Relaxed structures from a DFT study of CoCp2 adsorbed on bare GaN(10-10)

They can include metastable forms and reference structures, such as a clean host or a free molecule. Learned potentials proposed many of the starting structures, and made any amorphous part.

A slab (C10CoGa48H10N48, net moment 1 μB), relaxed in r2SCAN+rVV10 with the first 48 atoms held:
117
Lattice="10.8451 0 0 -4.9375 9.0948 0 0 0 30" pbc="T T F"
N 8.517 0.959 5
N 0.464 2.475 5
N 3.256 3.991 5
N 6.048 5.507 5
N -2.005 7.022 5
N 0.787 8.538 5
Ga 1.319 0.9 5.248
Ga 4.111 2.416 5.248
Ga 6.903 3.932 5.249
Ga -1.15 5.448 5.248
Ga 1.642 6.963 5.248
Ga 4.434 8.479 5.248
Ga 6.825 0.746 5.797
Ga -1.228 2.262 5.797
Ga 1.564 3.777 5.797
Ga 4.356 5.293 5.797
Ga -3.697 6.809 5.797
Ga -0.904 8.325 5.797
N 3.105 0.939 5.881
N 5.897 2.455 5.882
N -2.155 3.97 5.882
N 0.637 5.486 5.881
N 3.429 7.002 5.881
N -4.624 8.518 5.881
N 7.118 0.207 7.729
N -0.935 1.723 7.729
N 1.857 3.238 7.729
N 4.649 4.754 7.729
N -3.404 6.27 7.729
N -0.612 7.786 7.729
Ga -0.011 0.02 7.779
Ga 2.781 1.536 7.779
Ga 5.574 3.052 7.779
Ga -2.48 4.567 7.779
Ga 0.313 6.083 7.779
Ga 3.105 7.599 7.779
N 1.699 0.199 8.649
Ga 8.215 1.515 8.622
N 4.491 1.715 8.649
Ga 0.163 3.03 8.622
N 7.283 3.232 8.65
Ga 2.955 4.546 8.622
N -0.769 4.747 8.649
Ga 5.747 6.062 8.622
N 2.023 6.262 8.649
Ga -2.306 7.577 8.622
N 4.815 7.778 8.649
Ga 0.486 9.093 8.622
Ga 1.391 0.766 10.503
N 8.533 0.965 10.488
Ga 4.184 2.277 10.508
N 0.467 2.475 10.477
Ga 6.974 3.79 10.504
N 3.251 3.984 10.479
Ga -1.072 5.3 10.501
N 6.035 5.503 10.484
Ga 1.727 6.821 10.503
N -2.009 7.017 10.472
Ga 4.516 8.34 10.512
N 0.796 8.541 10.473
Ga 6.817 0.785 11.337
Ga 7.126 6.839 11.339
Ga -0.921 8.354 11.329
N 3.083 0.958 11.41
Ga -1.221 2.302 11.379
N 5.88 2.482 11.406
Ga 1.544 3.802 11.378
N 8.672 3.989 11.384
Ga 4.32 5.311 11.367
N 0.627 5.508 11.373
N 3.422 7.029 11.402
N -4.629 8.555 11.428
N 7.146 0.188 13.234
N 1.854 3.219 13.23
N 7.435 6.236 13.21
N -0.585 7.76 13.19
Ga 10.824 0.002 13.335
Ga 2.803 1.543 13.304
N -0.9 1.727 13.285
Ga 5.586 3.028 13.34
Ga -2.458 4.527 13.288
N 4.631 4.721 13.274
Ga 0.342 6.038 13.274
Ga 3.116 7.559 13.326
Ga 5.353 0.133 13.825
Ga 5.654 6.202 13.844
Ga 8.145 1.67 13.865
Ga -2.331 7.627 13.893
Ga 2.852 4.646 14.022
N 1.724 0.171 14.145
N 4.496 1.698 14.127
Ga 0.127 3.169 14.099
N 7.282 3.242 14.14
N -0.795 4.784 14.096
N 2.009 6.28 14.119
N 4.814 7.782 14.155
H -1.605 6.16 15.523
Co -2.832 8.976 16.032
H 0.766 5.104 16.127
C -1.986 6.99 16.148
C 0.615 2.896 16.293
C 1.253 4.155 16.285
C 2.647 3.962 16.422
H -0.439 2.766 16.519
H 3.378 4.754 16.545
H 6.714 6.413 16.547
C 1.641 1.919 16.621
H -0.101 8.119 16.614
C 2.867 2.594 16.699
C -3.272 7.011 16.813
C -1.139 7.924 16.843
H 3.831 2.146 16.889
H 1.339 1.061 17.243
C -3.208 7.929 17.863
C -1.888 8.507 17.875
H -4.014 8.18 18.538
H 3.392 0.177 18.555

A slab (C10CoGa48H10N48, net moment 1 μB), relaxed in r2SCAN+rVV10 with the first 48 atoms held:
117
Lattice="10.8451 0 0 -4.9375 9.0948 0 0 0 30" pbc="T T F"
N 8.517 0.959 5
N 0.464 2.475 5
N 3.256 3.991 5
N 6.048 5.507 5
N -2.005 7.022 5
N 0.787 8.538 5
Ga 1.319 0.9 5.248
Ga 4.111 2.416 5.248
Ga 6.903 3.932 5.249
Ga -1.15 5.448 5.248
Ga 1.642 6.963 5.248
Ga 4.434 8.479 5.248
Ga 6.825 0.746 5.797
Ga -1.228 2.262 5.797
Ga 1.564 3.777 5.797
Ga 4.356 5.293 5.797
Ga -3.697 6.809 5.797
Ga -0.904 8.325 5.797
N 3.105 0.939 5.881
N 5.897 2.455 5.882
N -2.155 3.97 5.882
N 0.637 5.486 5.881
N 3.429 7.002 5.881
N -4.624 8.518 5.881
N 7.118 0.207 7.729
N -0.935 1.723 7.729
N 1.857 3.238 7.729
N 4.649 4.754 7.729
N -3.404 6.27 7.729
N -0.612 7.786 7.729
Ga -0.011 0.02 7.779
Ga 2.781 1.536 7.779
Ga 5.574 3.052 7.779
Ga -2.48 4.567 7.779
Ga 0.313 6.083 7.779
Ga 3.105 7.599 7.779
N 1.699 0.199 8.649
Ga 8.215 1.515 8.622
N 4.491 1.715 8.649
Ga 0.163 3.03 8.622
N 7.283 3.232 8.65
Ga 2.955 4.546 8.622
N -0.769 4.747 8.649
Ga 5.747 6.062 8.622
N 2.023 6.262 8.649
Ga -2.306 7.577 8.622
N 4.815 7.778 8.649
Ga 0.486 9.093 8.622
Ga 1.398 0.759 10.504
N 8.515 0.95 10.476
Ga 4.182 2.265 10.519
N 0.469 2.473 10.471
Ga 6.97 3.793 10.503
N 3.269 3.99 10.481
Ga -1.072 5.311 10.499
N 6.054 5.513 10.475
Ga 1.72 6.826 10.507
N -2.002 7.021 10.47
Ga 4.518 8.334 10.513
N 0.774 8.536 10.486
Ga 6.801 0.774 11.341
Ga 9.599 2.292 11.326
Ga 1.551 3.814 11.331
N 3.077 0.952 11.435
N 5.878 2.479 11.41
N 8.674 3.991 11.377
Ga 4.357 5.331 11.355
N 0.623 5.516 11.395
Ga -3.697 6.843 11.367
N 3.417 7.026 11.403
Ga -0.939 8.336 11.383
N -4.624 8.552 11.414
N 7.127 0.179 13.241
N -0.915 1.689 13.209
N 1.881 3.208 13.207
N -3.385 6.277 13.2
Ga 2.789 1.493 13.345
Ga 5.588 3.023 13.343
Ga -2.466 4.558 13.276
N 4.686 4.746 13.265
Ga 0.316 6.063 13.32
Ga 3.126 7.566 13.333
N -0.629 7.772 13.262
Ga 5.909 9.073 13.314
Ga 8.146 1.655 13.841
Ga 0.089 3.165 13.834
Ga 2.886 4.694 13.83
Ga 5.337 0.139 13.866
Ga 5.713 6.219 13.947
N 7.3 3.233 14.117
N -0.775 4.737 14.102
N 2.017 6.256 14.13
N 4.809 7.795 14.138
N 4.482 1.716 14.159
Ga -2.338 7.599 14.182
N 1.673 0.205 14.28
H 7.679 4.901 15.729
H 1.411 3.75 15.798
C -2.163 6.877 16.142
Co 1.248 0.641 16.156
H -1.059 2.758 16.191
C 7.617 5.895 16.157
H -1.125 6.554 16.166
C 1.165 2.907 16.428
C -0.151 2.409 16.667
C 6.51 6.431 16.775
H 5.553 5.947 16.921
C -2.637 7.977 16.984
C 2.061 2.287 17.334
C -3.978 7.705 17.324
H 3.124 2.464 17.398
H -1.949 8.618 17.515
C -0.07 1.47 17.705
H 9.948 0.917 18.12
C 1.297 1.405 18.125
H 6.277 8.186 18.082
H 1.678 0.784 18.922

A slab (C10CoGa48H10N48, net moment 1 μB), relaxed in r2SCAN+rVV10 with the first 48 atoms held:
117
Lattice="10.8451 0 0 -4.9375 9.0948 0 0 0 30" pbc="T T F"
N 8.517 0.959 5
N 0.464 2.475 5
N 3.256 3.991 5
N 6.048 5.507 5
N -2.005 7.022 5
N 0.787 8.538 5
Ga 1.319 0.9 5.248
Ga 4.111 2.416 5.248
Ga 6.903 3.932 5.249
Ga -1.15 5.448 5.248
Ga 1.642 6.963 5.248
Ga 4.434 8.479 5.248
Ga 6.825 0.746 5.797
Ga -1.228 2.262 5.797
Ga 1.564 3.777 5.797
Ga 4.356 5.293 5.797
Ga -3.697 6.809 5.797
Ga -0.904 8.325 5.797
N 3.105 0.939 5.881
N 5.897 2.455 5.882
N -2.155 3.97 5.882
N 0.637 5.486 5.881
N 3.429 7.002 5.881
N -4.624 8.518 5.881
N 7.118 0.207 7.729
N -0.935 1.723 7.729
N 1.857 3.238 7.729
N 4.649 4.754 7.729
N -3.404 6.27 7.729
N -0.612 7.786 7.729
Ga -0.011 0.02 7.779
Ga 2.781 1.536 7.779
Ga 5.574 3.052 7.779
Ga -2.48 4.567 7.779
Ga 0.313 6.083 7.779
Ga 3.105 7.599 7.779
N 1.699 0.199 8.649
Ga 8.215 1.515 8.622
N 4.491 1.715 8.649
Ga 0.163 3.03 8.622
N 7.283 3.232 8.65
Ga 2.955 4.546 8.622
N -0.769 4.747 8.649
Ga 5.747 6.062 8.622
N 2.023 6.262 8.649
Ga -2.306 7.577 8.622
N 4.815 7.778 8.649
Ga 0.486 9.093 8.622
Ga 1.392 0.769 10.502
N 8.518 0.954 10.474
Ga 4.193 2.267 10.507
N 0.445 2.474 10.49
Ga 6.977 3.793 10.492
N 3.256 3.982 10.48
Ga -1.069 5.299 10.505
N 6.047 5.507 10.479
Ga 1.711 6.83 10.503
N -1.997 7.018 10.478
Ga 4.509 8.34 10.503
N 0.798 8.554 10.491
Ga 1.538 3.805 11.346
Ga 4.328 5.332 11.337
Ga -3.714 6.853 11.334
Ga -0.914 8.361 11.347
Ga 6.847 0.778 11.408
N 3.089 0.964 11.397
Ga 9.579 2.258 11.404
N 5.903 2.482 11.4
N 8.667 3.979 11.392
N 0.622 5.513 11.4
N 3.406 7.03 11.389
N -4.637 8.552 11.389
N 1.865 3.215 13.248
N 4.657 4.716 13.23
N -3.376 6.235 13.219
N -0.598 7.765 13.247
Ga 10.831 0.018 13.309
N 7.16 0.234 13.283
Ga 2.789 1.502 13.325
N 9.864 1.703 13.28
Ga 5.569 2.998 13.262
Ga -2.43 4.534 13.251
Ga 0.328 6.056 13.331
Ga 3.107 7.599 13.308
Ga 5.676 6.195 13.833
Ga 5.377 0.138 13.876
Ga 0.069 3.147 13.874
Ga 2.868 4.702 13.859
Ga -2.39 7.726 13.857
N 1.683 0.2 14.13
N 4.49 1.707 14.102
N -0.771 4.744 14.117
N 2.023 6.28 14.131
N 4.824 7.76 14.06
N 7.255 3.273 14.172
Ga 8.226 1.506 14.44
C 7.108 3.753 15.565
H 6.997 4.868 15.561
H 4.958 3.062 15.99
H 3.304 7.787 16.069
H 5.721 8.993 16.128
H -1.61 3.977 16.288
C 5.953 3.215 16.382
C 8.305 3.454 16.461
Co 8.325 1.431 16.849
C 3.642 8.478 16.824
C 9.884 0.007 16.872
C 6.37 2.92 17.631
C 7.812 3.123 17.744
C 2.947 8.832 18.007
C 9.965 0.754 18.057
H 1.946 8.529 18.273
H -0.045 1.361 18.372
H 5.742 2.555 18.434
C 8.717 0.614 18.746
H 8.324 3.3 18.679
H 8.461 1.08 19.686

A slab (C10CoGa48H10N48, net moment 1 μB), relaxed in r2SCAN+rVV10 with the first 48 atoms held:
117
Lattice="10.8451 0 0 -4.9375 9.0948 0 0 0 30" pbc="T T F"
N 8.517 0.959 5
N 0.464 2.475 5
N 3.256 3.991 5
N 6.048 5.507 5
N -2.005 7.022 5
N 0.787 8.538 5
Ga 1.319 0.9 5.248
Ga 4.111 2.416 5.248
Ga 6.903 3.932 5.249
Ga -1.15 5.448 5.248
Ga 1.642 6.963 5.248
Ga 4.434 8.479 5.248
Ga 6.825 0.746 5.797
Ga -1.228 2.262 5.797
Ga 1.564 3.777 5.797
Ga 4.356 5.293 5.797
Ga -3.697 6.809 5.797
Ga -0.904 8.325 5.797
N 3.105 0.939 5.881
N 5.897 2.455 5.882
N -2.155 3.97 5.882
N 0.637 5.486 5.881
N 3.429 7.002 5.881
N -4.624 8.518 5.881
N 7.118 0.207 7.729
N -0.935 1.723 7.729
N 1.857 3.238 7.729
N 4.649 4.754 7.729
N -3.404 6.27 7.729
N -0.612 7.786 7.729
Ga -0.011 0.02 7.779
Ga 2.781 1.536 7.779
Ga 5.574 3.052 7.779
Ga -2.48 4.567 7.779
Ga 0.313 6.083 7.779
Ga 3.105 7.599 7.779
N 1.699 0.199 8.649
Ga 8.215 1.515 8.622
N 4.491 1.715 8.649
Ga 0.163 3.03 8.622
N 7.283 3.232 8.65
Ga 2.955 4.546 8.622
N -0.769 4.747 8.649
Ga 5.747 6.062 8.622
N 2.023 6.262 8.649
Ga -2.306 7.577 8.622
N 4.815 7.778 8.649
Ga 0.486 9.093 8.622
Ga 1.4 0.754 10.507
N 8.515 0.953 10.476
Ga 4.189 2.271 10.507
N 0.468 2.473 10.478
Ga 6.978 3.794 10.508
N 3.264 3.991 10.48
Ga -1.073 5.308 10.507
N 6.054 5.51 10.483
Ga 1.717 6.823 10.507
N -2.004 7.019 10.479
Ga 4.513 8.332 10.507
N 0.777 8.533 10.485
Ga 6.801 0.776 11.338
Ga 9.597 2.295 11.333
Ga 1.55 3.815 11.338
N 3.096 0.964 11.396
N 5.884 2.482 11.404
N -2.17 3.996 11.399
Ga 4.348 5.329 11.351
N 0.622 5.514 11.403
Ga -3.703 6.844 11.373
N 3.413 7.025 11.402
Ga -0.937 8.346 11.373
N 6.207 8.54 11.39
N 7.126 0.177 13.235
N 9.921 1.691 13.221
N 1.882 3.217 13.228
N -3.386 6.256 13.248
Ga 2.794 1.494 13.318
Ga 5.587 3.021 13.334
Ga -2.468 4.545 13.321
N 4.67 4.736 13.256
Ga 0.325 6.061 13.331
Ga 3.125 7.569 13.328
N -0.621 7.758 13.268
Ga -4.921 9.08 13.307
Ga 8.139 1.652 13.843
Ga 0.095 3.157 13.836
Ga 5.337 0.139 13.858
Ga 2.876 4.697 13.86
Ga 5.686 6.212 13.909
N 1.685 0.227 14.12
N 4.488 1.717 14.141
N 7.289 3.224 14.132
N -0.76 4.727 14.116
N 2.019 6.269 14.147
Ga -2.387 7.693 14.06
N 4.81 7.794 14.131
C -2.371 7.216 16.332
H -1.159 5.332 16.491
C -2.124 5.81 16.535
H -1.637 7.994 16.516
H -4.306 8.343 16.543
H 7.335 4.061 16.631
C 7.471 5.13 16.618
C 6.436 6.111 16.612
C -3.79 7.397 16.576
H 5.376 5.932 16.733
Co -3.141 6.388 18.218
H -1.367 8.034 19.698
H -1.031 5.363 19.75
C -1.971 5.888 19.826
C -2.145 7.296 19.814
H -4.015 8.516 19.82
C -3.544 7.546 19.862
H 7.394 4.21 20.032
C 7.583 5.271 19.991
C 6.618 6.292 20.024
H 5.549 6.161 20.091

A slab (C10CoGa48H10N48, net moment 1 μB), relaxed in r2SCAN+rVV10 with the first 48 atoms held:
117
Lattice="10.8451 0 0 -4.9375 9.0948 0 0 0 30" pbc="T T F"
N 8.517 0.959 5
N 0.464 2.475 5
N 3.256 3.991 5
N 6.048 5.507 5
N -2.005 7.022 5
N 0.787 8.538 5
Ga 1.319 0.9 5.248
Ga 4.111 2.416 5.248
Ga 6.903 3.932 5.249
Ga -1.15 5.448 5.248
Ga 1.642 6.963 5.248
Ga 4.434 8.479 5.248
Ga 6.825 0.746 5.797
Ga -1.228 2.262 5.797
Ga 1.564 3.777 5.797
Ga 4.356 5.293 5.797
Ga -3.697 6.809 5.797
Ga -0.904 8.325 5.797
N 3.105 0.939 5.881
N 5.897 2.455 5.882
N -2.155 3.97 5.882
N 0.637 5.486 5.881
N 3.429 7.002 5.881
N -4.624 8.518 5.881
N 7.118 0.207 7.729
N -0.935 1.723 7.729
N 1.857 3.238 7.729
N 4.649 4.754 7.729
N -3.404 6.27 7.729
N -0.612 7.786 7.729
Ga -0.011 0.02 7.779
Ga 2.781 1.536 7.779
Ga 5.574 3.052 7.779
Ga -2.48 4.567 7.779
Ga 0.313 6.083 7.779
Ga 3.105 7.599 7.779
N 1.699 0.199 8.649
Ga 8.215 1.515 8.622
N 4.491 1.715 8.649
Ga 0.163 3.03 8.622
N 7.283 3.232 8.65
Ga 2.955 4.546 8.622
N -0.769 4.747 8.649
Ga 5.747 6.062 8.622
N 2.023 6.262 8.649
Ga -2.306 7.577 8.622
N 4.815 7.778 8.649
Ga 0.486 9.093 8.622
Ga 1.408 0.757 10.519
N 8.515 0.958 10.475
Ga 4.188 2.28 10.509
N 0.468 2.471 10.489
Ga 6.969 3.795 10.501
N 3.262 3.991 10.476
Ga -1.08 5.311 10.502
N 6.045 5.501 10.467
Ga 1.721 6.816 10.506
N -2.005 7.026 10.47
Ga 4.512 8.335 10.504
N 0.792 8.534 10.471
Ga 9.603 2.275 11.347
Ga 7.11 6.844 11.347
Ga -0.91 8.358 11.35
Ga 6.81 0.757 11.351
N 3.11 0.977 11.433
N 5.896 2.474 11.434
Ga 1.56 3.805 11.352
N 8.666 3.974 11.407
Ga 4.348 5.338 11.372
N 0.618 5.5 11.395
N 3.412 7.03 11.39
N -4.643 8.557 11.394
N 7.147 0.181 13.217
N 4.642 4.737 13.21
N -3.389 6.262 13.169
N -0.585 7.769 13.214
N 9.894 1.698 13.273
Ga 5.511 3.035 13.291
N 1.875 3.209 13.265
Ga -2.445 4.606 13.261
Ga 0.324 6.051 13.305
Ga 3.176 7.549 13.325
Ga 5.894 9.037 13.34
Ga 2.799 1.494 13.369
Ga -2.388 7.718 13.795
Ga 8.126 1.611 13.909
Ga 0.084 3.174 13.87
Ga 2.888 4.702 13.885
Ga 5.421 0.03 14.026
N 1.688 0.19 14.129
N -0.783 4.746 14.137
N 2.01 6.275 14.118
N 4.835 7.736 14.143
N 4.519 1.705 14.212
N 7.243 3.283 14.202
Ga 5.744 6.096 14.181
C 7.059 3.732 15.642
C 6.38 5.133 15.808
H 0.698 7.288 15.782
Co 5.115 1.193 16.076
H 8.074 3.797 16.051
H -1.924 8.129 16.142
H 7.094 5.838 16.256
C 0.33 8.135 16.355
C 6.238 2.767 16.541
C -1.033 8.495 16.63
C 5.245 4.892 16.725
H 4.571 5.683 17.038
C 5.159 3.611 17.121
H 6.9 2.357 17.309
H 2.217 8.841 17.323
C 1.141 8.9 17.253
C 3.879 0.353 17.66
H 4.404 3.243 17.805
C 5.217 0.6 18.061
H 2.994 0.828 18.055
H 5.532 1.284 18.833

A slab (C10CoGa48H10N48, net moment 1 μB), relaxed in r2SCAN+rVV10 with the first 48 atoms held:
117
Lattice="10.8451 0 0 -4.9375 9.0948 0 0 0 30" pbc="T T F"
N 8.517 0.959 5
N 0.464 2.475 5
N 3.256 3.991 5
N 6.048 5.507 5
N -2.005 7.022 5
N 0.787 8.538 5
Ga 1.319 0.9 5.248
Ga 4.111 2.416 5.248
Ga 6.903 3.932 5.249
Ga -1.15 5.448 5.248
Ga 1.642 6.963 5.248
Ga 4.434 8.479 5.248
Ga 6.825 0.746 5.797
Ga -1.228 2.262 5.797
Ga 1.564 3.777 5.797
Ga 4.356 5.293 5.797
Ga -3.697 6.809 5.797
Ga -0.904 8.325 5.797
N 3.105 0.939 5.881
N 5.897 2.455 5.882
N -2.155 3.97 5.882
N 0.637 5.486 5.881
N 3.429 7.002 5.881
N -4.624 8.518 5.881
N 7.118 0.207 7.729
N -0.935 1.723 7.729
N 1.857 3.238 7.729
N 4.649 4.754 7.729
N -3.404 6.27 7.729
N -0.612 7.786 7.729
Ga -0.011 0.02 7.779
Ga 2.781 1.536 7.779
Ga 5.574 3.052 7.779
Ga -2.48 4.567 7.779
Ga 0.313 6.083 7.779
Ga 3.105 7.599 7.779
N 1.699 0.199 8.649
Ga 8.215 1.515 8.622
N 4.491 1.715 8.649
Ga 0.163 3.03 8.622
N 7.283 3.232 8.65
Ga 2.955 4.546 8.622
N -0.769 4.747 8.649
Ga 5.747 6.062 8.622
N 2.023 6.262 8.649
Ga -2.306 7.577 8.622
N 4.815 7.778 8.649
Ga 0.486 9.093 8.622
Ga 1.388 0.763 10.495
N 8.525 0.964 10.482
Ga 4.186 2.28 10.502
N 0.465 2.473 10.474
Ga 6.981 3.789 10.509
N 3.244 3.986 10.484
Ga -1.072 5.301 10.506
N 6.047 5.506 10.481
Ga 1.721 6.819 10.509
N -2.005 7.018 10.475
Ga 4.512 8.342 10.509
N 0.789 8.536 10.477
Ga 6.811 0.779 11.339
Ga 4.331 5.322 11.341
Ga -0.92 8.342 11.347
N 3.087 0.954 11.388
Ga -1.229 2.304 11.375
N 5.879 2.479 11.404
Ga 1.524 3.804 11.378
N 8.673 3.997 11.396
N 0.621 5.515 11.396
Ga -3.706 6.836 11.354
N 3.418 7.031 11.406
N -4.627 8.546 11.412
N 7.124 0.182 13.242
N -0.916 1.721 13.236
N 1.84 3.219 13.244
N 4.657 4.73 13.243
N 7.455 6.24 13.236
N -0.591 7.757 13.225
Ga 10.825 0.004 13.303
Ga 2.796 1.535 13.252
Ga 5.59 3.026 13.334
Ga -2.438 4.524 13.321
Ga 0.325 6.025 13.325
Ga 3.116 7.569 13.338
Ga 8.144 1.664 13.848
Ga 5.666 6.21 13.846
Ga 5.335 0.143 13.855
Ga 2.862 4.681 13.87
Ga -2.337 7.646 13.952
N 1.718 0.189 14.12
N 4.469 1.718 14.127
N 7.282 3.233 14.137
N 2.019 6.264 14.137
N 4.818 7.789 14.145
Ga 0.11 3.125 14.18
N -0.778 4.759 14.15
H 2.691 2.027 15.621
H -0.133 1.252 15.677
H -1.825 6.21 15.763
Co -2.815 9.077 16.05
C 0.413 2.119 16.054
C 1.867 2.022 16.347
C -2.179 7.077 16.337
H 6.433 6.754 16.561
C -3.516 7.269 16.875
H -0.238 8.045 16.895
C -1.306 7.969 17.041
C -0.157 2.823 17.15
H -1.219 2.963 17.3
C 2.076 2.791 17.514
H 3.053 3.047 17.906
C -3.452 8.265 17.858
C -2.088 8.713 17.949
C 0.856 3.269 17.998
H -4.285 8.674 18.408
H 3.208 0.398 18.602
H 0.722 3.894 18.87
